RPBE//rev-vdW-DF2 predicts that Co2Zn11 in I-43m (remark: not checked against measurements) has a harmonic enthalpy of formation at 298 K of -0.068 eV/atom. r2SCAN meta-GGA gives hexagonal SiC (4H, P6₃mc) with 1.3×10²¹ Al atoms/cm³ occupying 2.78% of the Si positions (neutral dopant in a periodic supercell, hexagonal site with 4 C neighbors, undoped r2SCAN lattice parameters, 3m site symmetry, without SOC) (remark: not checked against measurements; another form is close in energy, and other methods may prefer it) a shift of the valence band edge on doping (aligned at the host's cores) of 0.105 eV, a spectral weight kept by the valence band edge of 89 %, a share of the valence band edge on Al of 2.4 %, a shift of the conduction band edge on doping (aligned at the host's cores) of 0.069 eV, a spectral weight kept by the conduction band edge of 99 % and a share of the conduction band edge on Al of 0.8 %. RPBE ΔSCF on r2SCAN+rVV10 geometries predicts that a Si atom (bonded to 2 O and 2 C; one of 4 alike) of gaseous octamethylcyclotetrasiloxane (OMCTS) (isolated gas-phase molecule) has a core-level Si 2p3/2 binding energy (from the vacuum level, calibrated to one measured line) of 106.72 eV and a core-level Si 2p3/2 binding-energy shift (relative to Si bonded to 4 H in gaseous SiH4) of -0.38 eV. r2SCAN+rVV10 gives initially clean rutile SnO2(110) with 3.1 O atoms per nm² each replaced by 2 Cl atoms (1.29 nm^2 surface supercell) (remark: sensitive to the slab's thickness) a shift of the vacuum level from the unmodified surface (against the potential deep in the slab) of 0.39 eV. r2SCAN ΔSCF on r2SCAN+rVV10 geometries predicts that a Cl atom (in Cl3Ti; bonded to Ti, and to Ru of the surface; one of 2 alike) of the adsorbed product of the step TiCl4 → TiCl3* + Cl* on clean Ru(0001) surface (adsorbed at an areal density of 0.99/nm²) (remark: its lab check passed, but had no case like this; the product may have lower forms) has a core-level Cl 2p3/2 binding energy (from the Fermi level, calibrated to one measured line) of 198.72 eV. r2SCAN meta-GGA gives W in Im-3m (in shear on (112) along [-1-11], other stresses relaxed) a strain energy (at 19.2% shear strain) of 243.9 meV/atom and a strain energy (at 21% shear strain) of 276.5 meV/atom. DLPNO-CCSD(T)/CBS//B3LYP-D4 plus ωB97M-V/SMD solvation gives acid hydrolysis of the Si–O bond in the SiO2 cluster model Si(OH)2F-OSiH3 by aqueous H3O⁺ (1 M etchant, 3 more waters treated explicitly, associative channel) (remark: this method missed its lab check; the change with temperature is unreliable; probably too high, as the hydronium must stay beside the bond) a log10 of the Eyring rate per bond in s⁻¹ (80 °C, 1 mol/L of etchant) of -3.1 and a log10 of the Eyring rate per bond in s⁻¹ (160 °C, 1 mol/L of etchant) of -2.3. DFT-LDA predicts that layer-ordered wurtzite AlN with Sc on 50% of cation sites, all in every second (0001) cation layer (no external stress, supercell composition Al24Sc24N48) (remark: the same calculation in r2SCAN+rVV10 missed its lab check) has an optical permittivity perpendicular to c of 5.94 and an optical permittivity along c of 5.92. r2SCAN meta-GGA predicts that Al on Re's site paired with one Re vacancy in Re2Al in I4/mmm (remark: this method missed its lab check on diffusion in compounds; uses lower magnetic states in which it wasn't relaxed) has a migration barrier (in the basal plane) of 2.53 eV and an activation energy of diffusion, formation plus migration (in the basal plane, stoichiometric crystal at 300 °C) of 5.59 eV. B2GP-PLYP-D3(BJ)//ωB97X-D3(BJ) gives the gas-phase dissociative ionization e⁻ + TaEtCl → TaCl⁺ + C2H5 + 2 e⁻ (remark: not checked against measurements; a ground state's spin is unsure) a thermochemical threshold energy at 0 K of 10.69 eV. optB88-vdW on rev-vdW-DF2 geometries predicts that an ordered monolayer of the alkyne C6H10 (R-C≡CH → RCC* + ½ H2, R = butyl) on bare TiN(100) (3.74 molecules per nm², 1 per cell) (remark: this kind of calculation missed its lab check; such changes were mostly too negative; noisy by about 0.05 eV) has a change in work function on coating of 0.48 eV. transition-state theory on optB88-vdW//r2SCAN+rVV10 gives MoO2Br2 adsorbed on a full inhibitor layer of acetic acid (bound by AcOH + NH2* → C2H3O2* + NH3; 4.3 per nm²), less one molecule per cell, on amorphous Si3N4 with 4.3 NH2 and 4.3 NH per 100 Å² of surface (simulation cell cross-section 1.16 nm²) (remark: not checked against measurements; one patch of a glass that a learned potential made; the slab has a lower form; with estimated vibrations) a Arrhenius activation energy of molecular desorption (400 °C) of 1.30 eV, a log10 of the rate constant of molecular desorption in s⁻¹ (250 °C) of 5.3, a log10 of the rate constant of molecular desorption in s⁻¹ (400 °C) of 8.1 and a log10 of the rate constant of molecular desorption in s⁻¹ (550 °C) of 9.9. r2SCAN with semicore states predicts that an O atom (bonded to 4 In at 2.17 to 2.27 Å) in amorphous In2O3 (defect-free, quenched sample 4) (remark: such values missed their lab check; a learned potential made the glass) has a quadrupole coupling C_Q of ¹⁷O of 2.59 MHz. r2SCAN meta-GGA gives an O atom (of a hydroxyl; neighbours Zn at 2.08 Å (which has 4 O), In at 2.17 Å (5 O), In at 2.31 Å (5 O); H at 1.009 Å; 1.01 Å from the defect) at interstitial H (charge +1; as a hydroxyl; nearest metals Zn at 2.4 Å, In at 2.5 Å, In at 2.6 Å, In at 2.7 Å and In at 2.7 Å) in amorphous In-Ga-Zn-O (In:Ga:Zn = 4:1:1) (remark: not checked against measurements; a learned potential made the glass; without the cell's charged background, about 0.2 eV higher per unit of positive charge; with the core hole its sign may differ) an initial-state O 1s binding-energy shift (relative to its element's mean in the defect-free film) of 0.69 eV and an initial-state O 1s binding-energy shift (relative to the same atom without the defect) of 0.55 eV. rev-vdW-DF2 predicts that the band of the bend of GeH bonded to three Si (2 modes per cell) at the reacting site before the step Cl* + H* → HCl(g) (at neighbouring atoms of two dimers in one row (Si-Cl and Ge-H)) on otherwise bare Si(001)-2×1 (supercell cross-section 2.4 nm²) has a harmonic wavenumber (intensity-weighted mean) of 538 cm-1. LC-ωPBE-D3(BJ)/SMD//B3LYP-D4 gives the aqueous cleavage of the B-O bond of B(OH)F-OSi(OH)3 (a cluster model of borosilicate glass) by acid hydrolysis with H3O⁺ (3 further explicit waters, etchant at 1 mol/L, associative path) (remark: this method missed its lab check; probably too high, as the hydronium must stay beside the bond) a Gibbs energy of the product complex relative to the separated reactants (25 °C) of 38.7 kJ/mol. DFT-LDA gives wurtzite GaN with Sc on 50% of the cation sites, with the dopants confined to every second basal plane (stress-free, Ga24Sc24N48 cell) a lattice constant a of 3.329 Å and a lattice constant c of 5.172 Å. PBEsol ΔSCF on r2SCAN+rVV10 geometries predicts that an N atom (in C6H16NSi; bonded to 2 C and Si; accepting an H bond from O) of reacted SiH3(NiPr2) (split into C6H16NSi (on O) and H (on Si)) on OH-terminated amorphous SiO2 (4.1 OH nm⁻²) (adsorbed at an areal density of 0.69/nm²) (remark: not checked against measurements; one small patch, and a learned potential made the glass; the surface is metastable, as it has a lower form; other products may be lower) has a core-level N 1s binding-energy shift (relative to N bonded to 2 C and Si in gaseous SiH3(NiPr2)) of 0.63 eV. ωB97X-D3(BJ) gives gaseous Nb(OMe)2 (name: dimethoxoniobium) a zero-point energy of 2.266 eV. rev-vdW-DF2 predicts that adsorbed IrCl(CO)3 on the Si-terminated (011) facet of IrSi (axes chosen so that b < a < c) (remark: some starts fell apart, so it may be short-lived) has a shortest bond from adsorbate Ir to surface Si of 2.31 Å, a shortest bond from adsorbate Ir to surface Ir of 2.85 Å, a shortest bond from adsorbate C to surface Ir of 1.99 Å, a shortest bond from adsorbate Cl to surface Si of 2.18 Å, a longest Ir-C bond length within the adsorbate of 2.19 Å and a longest C-O bond length within the adsorbate of 1.18 Å. HSE06 hybrid DFT gives Ca/V co-substituted wurtzite AlN with cation-site fractions of 33.3% Ca and 16.7% V (zero stress, one Al24Ca16V8N48 special quasirandom structure (SQS)) (remark: the same calculation in r2SCAN+rVV10 missed its lab check) an electromechanical coupling kt² of 4.0 %. DFT (PBEsol) gives Rh self-adatom on fcc Rh(100) (bulk-truncated surface) (remark: not checked against measurements) a formation energy (against the bulk) of 0.92 eV. r2SCAN on r2SCAN+rVV10 geometries predicts that a Pbcn Hf0.5Zr0.5O2 (100) slab in vacuum (4 cation layers) (4.9 x 5.7 x 5.2 Å reference cell for hkl, interleaved Hf and Zr planes, uncovered surfaces) (remark: not checked against measurements) has a surface energy (mean of both faces) of 2.03 J/m2, an energy relative to the bulk monoclinic (P21/c) phase of 1047.9 meV per cation, an energy of the crystal that it was cut from relative to the bulk monoclinic (P21/c) phase of 107.4 meV per cation and a magnitude of the difference between its faces' vacuum levels of 0.00 eV. B2GP-PLYP-D3(BJ)//ωB97X-D3(BJ) gives the gas-phase dissociative ionization e⁻ + Ti(OEt)3 → Ti(OEt)2 + OEt⁺ (rearranged) + 2 e⁻ (remark: not checked against measurements) a thermochemical threshold energy at 0 K of 10.94 eV.